DFT results

| formula | symmetry | case | functional | remark | ¹⁴N A-tensor eigenvalue of smallest magnitude [MHz] | intermediate-magnitude principal value of the ¹⁴N hyperfine tensor [MHz] | A(¹⁴N) principal value (largest in magnitude) [MHz] | core-polarization contribution to the ¹⁴N isotropic hyperfine coupling constant [MHz] |
|---|---|---|---|---|---|---|---|---|
| β-trisilicon tetranitride | - | Nb dopant on a Si site (NbSi), charge 0, spin 1/2, about Cs symmetry, nucleus: N with 2 Si at 1.69 to 1.70 Å and 1 Nb at 1.95 Å, 1.95 Å from the atom with the most spin | hybrid DFT (HSE06) | - | -2.17 | -5.23 | -6.62 | 0.07 |
| BN | F-43m | Fe on B's site, charge 0, spin 5/2, about Td symmetry, nucleus: N with 4 B at 1.54 to 1.57 Å, 3.98 Å from the atom with the most spin, mean of 12 alike | hybrid DFT (HSE06) | - | 0.58 | 0.60 | 1.22 | -0.12 |
| wurtzite gallium mononitride | - | Mg dopant on a Ga site adjacent to a Zn dopant on a Ga site (MgGa–ZnGa), charge 0, spin 1, about Cs symmetry, nucleus: N with 2 Ga at 1.92 Å, 1 Zn at 2.08 Å and 1 Mg at 2.09 Å, with the most spin | hybrid DFT (HSE06) | probably depends on the cell's size | -3.87 | -5.71 | 39.1 | -15.8 |
| wurtzite aluminium nitride | P63mc, hexagonal | Li dopant on an Al site adjacent to a Ti dopant on an Al site (LiAl–TiAl), charge -2, spin 1/2, about Cs symmetry, nucleus: N with 2 Al at 1.82 Å, 1 Ti at 1.86 Å and 1 Li at 2.08 Å, 1.86 Å from the atom with the most spin | hybrid DFT (HSE06) | - | -3.25 | -3.96 | -5.29 | 1.67 |
| cubic yttrium(III) oxide | Ia-3, cubic | Ca dopant on an Y site adjacent to a N dopant on an O site (CaY–NO), charge +2, spin 1, on the Y site with 6 O at a mean 2.28 Å, about C1 symmetry, nucleus: N with 1 O at 1.26 Å, 1 Ca at 2.45 Å and 2 Y at 2.67 to 2.70 Å, part of the defect and with the most spin | hybrid DFT (HSE06) | - | -17.2 | 37.8 | 38.1 | -35.1 |
| monoclinic hafnium dioxide | P21/c, monoclinic | Nb dopant on a Hf site adjacent to a N interstitial defect (Nb_Hf–N_i), charge -1, spin 1/2, about C1 symmetry, nucleus: N with 1 O at 1.43 Å, 1 Nb at 2.10 Å and 2 Hf at 2.12 to 2.18 Å, part of the defect, 2.1 Å from the atom with the most spin | hybrid DFT (HSE06) | this charge is never the stable one | -0.66 | -3.30 | -5.68 | 0.04 |
| monoclinic zirconium oxide | - | N dopant on an O site adjacent to a N dopant on an O site (NO–NO), charge +2, spin 1, on the O site with 3 Zr at a mean 2.09 Å and the O site with 3 Zr at a mean 2.09 Å, about C1 symmetry, nucleus: N with 1 N at 1.26 Å and 3 Zr at 2.29 to 2.38 Å, part of the defect, 1.26 Å from the atom with the most spin | hybrid DFT (HSE06) | the ground state is unsure | -10.0 | 12.1 | 25.3 | -18.4 |